DD-PBE0 on HSE06 geometries predicts that Cl on O's site next to a vacancy of O in monoclinic ZrO2 in P21/c (charge 0, spin 1/2, on the O site with 3 Zr at a mean 2.09 Å and the O site with 3 Zr at a mean 2.09 Å, about C1 symmetry, nucleus: Cl with 4 Zr at 2.42 to 3.11 Å and 2 O at 2.69 to 2.71 Å, part of the defect, 2.42 Å from the atom with the most spin) has a ³⁵Cl nuclear quadrupole coupling constant e²qQ/h of 11.1 MHz and a Voronoi spin population of the atom of 0.034 electrons.